Calculated properties

OH/H-terminated Si(100)-(2×1) (one of each per dimer, all OH on the same side of the dimer row), band of the Si-O stretch of O bonded to Hf and Si (mixed with the Hf-O stretch of O bonded to Hf and Si; one mode per cell) at the reacting site before the step O-H* + O-HfCl3* → (O)2HfCl2* + HCl (earlier: HfCl4 binds at O-H and loses Cl as HCl), 1.2 nm² cell by rev-vdW-DF2 (remark: not checked against measurements) => per-cell infrared absorption intensity for light polarized normal to the surface 170 km/mol
α-cristobalite SiO2(101) with 4.9 single silanols per nm², band of the O-H stretch of OH bonded to Hf (the highest in wavenumber of 3 such; one mode per cell) at the reacting site after the step O-Hf(C5H5)(OH)2* + H2O → O-Hf(OH)3* + CpH (earlier: HfCp(NMe2)3 binds at O-H and loses NMe2 as HNMe2, then H2O replaces the grafted group's NMe2 with OH, releasing HNMe2 (twice)), 1.6 nm² cell by rev-vdW-DF2 (remark: not checked against measurements; the product may have lower forms) => per-cell infrared absorption intensity for light polarized normal to the surface 44 km/mol
hydroxylated monoclinic HfO2(-111), with 2.3 terminal OH and 2.3 bridging OH per nm², band of the rock of CH3 bonded to Si (the 3rd highest in wavenumber of 3 such; one mode per cell) at the reacting site after the step O-H* + SiMe3Cl → O-SiMe3* + HCl, 1.3 nm² cell by r2SCAN+rVV10 (remark: not checked against measurements; the product may have lower forms) => per-cell infrared absorption intensity for light polarized normal to the surface 0.0 km/mol
adsorbate-free Mo(110), band of the antisymmetric deformation of CH3 bonded to Si (2 modes per cell) at the reacting site after the step SiMe3(NMe2) → SiMe3* + NMe2*, 1.1 nm² cell by r2SCAN+rVV10 (remark: not checked against measurements; the product may have lower forms) => per-cell infrared absorption intensity for light polarized normal to the surface 0.3 km/mol
NH2/NH-terminated β-Si3N4(0001) (6.0 NH2 nm⁻², 6.0 NH nm⁻²), band of the rock of NH2 bonded to Si (one mode per cell) at the reacting site after the step N-H* + N-HfCl3* → (N)2HfCl2* + HCl (earlier: HfCl4 binds at N-H and loses Cl as HCl), 1.5 nm² cell by r2SCAN+rVV10 (remark: not checked against measurements; the product may have lower forms) => per-cell infrared absorption intensity for light polarized normal to the surface 0.1 km/mol
a-InGaZnO4 surface at a coverage of 6.9 OH/nm², band of the symmetric In-O stretch of OH bonded to In and Zr (mixed with the Zr-O stretch of OH bonded to In and Zr; antisymmetric Zn-O stretch of O bonded to two Zn and Zr; one mode per cell) at the reacting site after the step O-ZrCl3* + H2O → O-ZrCl2(OH)* + HCl (earlier: ZrCl4 binds at O-H and loses Cl as HCl), 1.2 nm² cell by rev-vdW-DF2 (remark: not checked against measurements; one small patch, and a learned potential made the glass; other bonds also changed, which the equation doesn't show; the product may have lower forms; less sure, as it couples to atoms that were held) => per-cell infrared absorption intensity for light polarized normal to the surface 1.8 km/mol
adsorbate-free Ru(0001), band of the bend of CH bonded to two C and Ru (mixed with the bend of CH bonded to two C and two Ru; the 2nd highest in wavenumber of 6 such; one mode per cell) at the reacting site before the step C5H5* → C5H4* + H* (earlier: Cp is adsorbed alone), 1.0 nm² cell by rev-vdW-DF2 (remark: not checked against measurements) => per-cell infrared absorption intensity for light polarized normal to the surface 0.0 km/mol